Computed values

Calculations on NiRuTi2Sb2 (I-42d) with HSE06 yield a calculated bandgap energy of 0.79 eV.
With PET-OMat-S (machine-learned potential), we obtain for Cu3Au2Y3 (P-62m) an atomic volume of 20.8 Å3/atom.
Calculations on HfSe (P63/mmc) with HSE03 yield a calculated bandgap energy of 0.00 eV.
Calculations on TiSnSe4 (P-42c) with OFR2 yield an electronic density of states near the Fermi level (within about 0.4 eV) of 0.216 states/eV per atom.